Calculated properties

With collision-limit rate theory on ωB97M-V//ωB97X-D3(BJ), we obtain for the gas-phase ligand exchange RuCl2(CO)3 + SiH3N(CH3)2 → Ru(N(CH3)2)Cl(CO)3 + SiH3Cl (remark: not checked against measurements; no saddle was found, and the real rate may be far lower; the pair may be trapped as a complex) a log10 of an upper bound on the reaction probability per collision (100 °C, high-pressure limit) of -2.1, a log10 of an upper bound on the reaction probability per collision (200 °C, high-pressure limit) of -1.9, a log10 of an upper bound on the reaction probability per collision (300 °C, high-pressure limit) of -1.8 and a log10 of an upper bound on the reaction probability per collision (400 °C, high-pressure limit) of -1.8.